Computed values

Pbcn HfO2 (011) slab in vacuum (7 cation layers), clean slab, indexed to a 4.9 × 5.7 × 5.2 Å bulk cell / r²SCAN+rVV10 (remark: not checked against measurements) / surface stress along the cell's 4.90 Å edge (positive if tensile) -2.73 N/m / surface stress perpendicular to the cell's 4.90 Å edge (positive if tensile) -0.95 N/m / magnitude of the shear surface stress along the cell's 4.90 Å edge 0.06 N/m